First-principles data

[r2SCAN] AgSc4Zr (1 1 0) surface [P4/mmm, #123], 9.0 Å film: near-Fermi-level density of states (DOS, window half-width ≈ 0.2 eV) = 1.583 states/eV per atom
[r2SCAN] FeTi2 [I4/mmm, #139]: near-Fermi-level density of states (DOS, window half-width ≈ 0.2 eV) = 1.066 states/eV per atom, average band velocity magnitude at EF = 2.599 10⁵ m/s
[HISS] TiAg2 [P6/mmm], (10-11) surface, 11.1 Å film: near-Fermi-level density of states (DOS, window half-width ≈ 0.2 eV) = 0.555 states/eV per atom
[rVV10] monoclinic Te2V, two-dimensional (2D) nanosheet, 1 layer: near-Fermi-level density of states (DOS, window half-width ≈ 0.2 eV) = 0.893 states/eV per atom, spin polarization near EF = 59.65 %, largest local magnetic moment (spin contribution) = 1.301 Bohr magnetons
[HISS] AlIn2Sb3 (0 1 0) surface [Cmc2_1, #36], 9.1 Å film (remark: doubtful): near-Fermi-level density of states (DOS, window half-width ≈ 0.2 eV) = 0.333 states/eV per atom
[HISS] Pd3In2As [Cmc21], (100) surface, 11.6 Å film: near-Fermi-level density of states (DOS, window half-width ≈ 0.2 eV) = 0.435 states/eV per atom
[HSE06] GaYZr2 (0 0 1) surface [Cmcm, #63], 8.3 Å film: near-Fermi-level density of states (DOS, window half-width ≈ 0.2 eV) = 0.743 states/eV per atom
[PBEsol] AgIn3 (11-20) surface [P-6m2, #187], 8.1 Å film: near-Fermi-level density of states (DOS, window half-width ≈ 0.2 eV) = 0.441 states/eV per atom
[HISS] GaIn2Mg3, (010) thin film, about 14 Å thick ({110} on the underlying tetragonal axes), with Al for the outermost Ga (remark: doubtful): near-Fermi-level density of states (DOS, window half-width ≈ 0.2 eV) = 0.343 states/eV per atom
[HSE06] Ge2V3W3 (10-10) surface [R32, #155], 3.9 Å film: near-Fermi-level density of states (DOS, window half-width ≈ 0.2 eV) = 0.577 states/eV per atom
[r2SCAN+D3(BJ)-ATM] Ti3VC2N2 [Cm], (010) surface, 7.4 Å film: near-Fermi-level density of states (DOS, window half-width ≈ 0.2 eV) = 0.439 states/eV per atom
[optB86b-vdW] La2MgP2 [P4/mbm, #127]: near-Fermi-level density of states (DOS, window half-width ≈ 0.2 eV) = 0.211 states/eV per atom
[LDA] Al2Cu4Zr3 (0 0 1) surface [C2/m, #12], 14.1 Å film: near-Fermi-level density of states (DOS, window half-width ≈ 0.2 eV) = 0.894 states/eV per atom
[HSE06] FeIr2Ni8 (1 1 0) surface [C2/m, #12], 6.8 Å film: near-Fermi-level density of states (DOS, window half-width ≈ 0.2 eV) = 0.249 states/eV per atom, spin polarization near EF = -1.99 %, largest local magnetic moment (spin contribution) = 3.449 Bohr magnetons
[LDA] TiV3 (1 0 0) surface [P4/nmm, #129], 4.5 Å film: near-Fermi-level density of states (DOS, window half-width ≈ 0.2 eV) = 1.345 states/eV per atom
[LDA] PdSc, (110) thin film, about 9 Å thick, with Zr for the outermost Sc: near-Fermi-level density of states (DOS, window half-width ≈ 0.2 eV) = 0.857 states/eV per atom
[HSE06] Ag5Sc4Zr (1 0 1) surface [P4/mmm, #123], 9.9 Å film: near-Fermi-level density of states (DOS, window half-width ≈ 0.2 eV) = 0.723 states/eV per atom
[r2SCAN] NZnZr3 [Cmcm, #63]: near-Fermi-level density of states (DOS, window half-width ≈ 0.2 eV) = 0.649 states/eV per atom
[PBEsol] GaPdRhZn, (110) thin film, about 8 Å thick, with Sn for the outermost Ga: near-Fermi-level density of states (DOS, window half-width ≈ 0.2 eV) = 0.302 states/eV per atom
[AM05] HfMn6Sn6 [P6/mmm], (10-11) surface, 12.2 Å film: near-Fermi-level density of states (DOS, window half-width ≈ 0.2 eV) = 0.575 states/eV per atom, spin polarization near EF = 0.30 %, largest local magnetic moment (spin contribution) = 2.944 Bohr magnetons
[HSE06] Hf2NbC3 [P-3m1]: near-Fermi-level density of states (DOS, window half-width ≈ 0.2 eV) = 0.205 states/eV per atom
[LDA] Mg2NiGa3, (010) film, about 8 Å thick (on the ordered crystal's own axes), with Cd for the outermost Mg (remark: doubtful): near-Fermi-level density of states (DOS, window half-width ≈ 0.2 eV) = 0.394 states/eV per atom
[HSE06] AuAgIn [I4mm], (110) surface, 10.1 Å film: near-Fermi-level density of states (DOS, window half-width ≈ 0.2 eV) = 0.254 states/eV per atom
[LDA] Ir2MgSc3, (110) thin film, about 9 Å thick (on the ordered crystal's own axes), with Pt for the outermost Ir (remark: doubtful): near-Fermi-level density of states (DOS, window half-width ≈ 0.2 eV) = 0.705 states/eV per atom
[PBEsol] Ga3Pt2Sc3 (10-10) surface [P-62m, #189], 6.1 Å film (remark: doubtful): near-Fermi-level density of states (DOS, window half-width ≈ 0.2 eV) = 0.741 states/eV per atom
[r2SCAN] Co4Ir (1 0 0) surface [I4/m, #87], 8.4 Å film: near-Fermi-level density of states (DOS, window half-width ≈ 0.2 eV) = 0.854 states/eV per atom, spin polarization near EF = -69.77 %, largest local magnetic moment (spin contribution) = 2.162 Bohr magnetons
[HSE06] Co2SnZr2 (1 0 0) surface [P4/mbm, #127], 7.1 Å film: near-Fermi-level density of states (DOS, window half-width ≈ 0.2 eV) = 0.612 states/eV per atom
[PBEsol] ScAuCuGa [F-43m]: near-Fermi-level density of states (DOS, window half-width ≈ 0.2 eV) = 0.371 states/eV per atom, average band velocity magnitude at EF = 6.329 10⁵ m/s, arithmetic mean of the Voigt and Reuss shear moduli = 19.50 GPa, modulus of elasticity (Hill average) = 55.58 GPa, c11 = 132.0 GPa, c12 = 119.1 GPa
[N12] Sc3Se (1 1 0) surface [I-4, #82], 7.8 Å film: near-Fermi-level density of states (DOS, window half-width ≈ 0.2 eV) = 1.422 states/eV per atom
[HSE06] MoW5 (1 1 0) surface [C2/m, #12], 12.0 Å film: near-Fermi-level density of states (DOS, window half-width ≈ 0.2 eV) = 0.520 states/eV per atom
[optB88-vdW] MnRhZr2, (110) thin film, about 11 Å thick: near-Fermi-level density of states (DOS, window half-width ≈ 0.2 eV) = 0.786 states/eV per atom, spin polarization near EF = -41.90 %, largest local magnetic moment (spin contribution) = 2.194 Bohr magnetons
[PBEsol] As2BaNiZn (1 0 0) surface [I-4m2, #119], 8.2 Å film: near-Fermi-level density of states (DOS, window half-width ≈ 0.2 eV) = 0.518 states/eV per atom